{"compound": "Ba3Al2Si2", "space_group": "No. 71", "system": "(010) facet, 12.5 Å film", "method": "GGA-PBE", "work function [eV]": 1.80}
{"compound": "YSc2In2N5", "space_group": "No. 12", "system": "(100) facet, 9.5 Å film", "method": "rev-vdW-DF2", "work function [eV]": 5.31}
{"compound": "PdNiInSb", "system": "(100) film, about 7 Å thick (on the ordered crystal's own axes)", "method": "GGA-PBEsol", "work function [eV]": 4.51}
{"compound": "MoCoSi", "space_group": "No. 216", "system": "(110) facet, 5.9 Å film", "method": "r²SCAN", "work function [eV]": 4.78}
{"compound": "Zr4AlPb", "space_group": "P-6m2", "system": "(11-20) surface, 7.5 Å film", "method": "GGA-PBEsol", "work function [eV]": 4.21}
{"compound": "TiRe", "system": "(010) surface slab, about 9 Å thick ({110} on the underlying cubic axes)", "method": "RPBE", "work function [eV]": 4.11}
{"compound": "HfSnS2Se2", "system": "neutral Sn_S defect in a sheet, 36-atom cell", "method": "r²SCAN", "remark": "doubtful", "work function [eV]": 5.40}
{"compound": "titanium hydride", "system": "(101) surface slab, about 8 Å thick", "method": "r²SCAN", "work function [eV]": 4.05}
{"compound": "TaNbTe8", "space_group": "P422", "system": "(100) surface, 19.9 Å film", "method": "GGA-PBEsol", "work function [eV]": 4.77}
{"compound": "TaW", "space_group": "No. 65", "system": "(010) facet, 6.9 Å film", "method": "GGA-PBE", "work function [eV]": 4.81}
{"compound": "rock-salt cadmium oxide", "system": "(001) facet, 9.4 Å film", "method": "RPBE", "remark": "doubtful", "work function [eV]": 4.74}
{"compound": "rock-salt scandium bismuthide", "system": "(001) facet, 14.9 Å film", "method": "GGA-PBE", "work function [eV]": 4.10}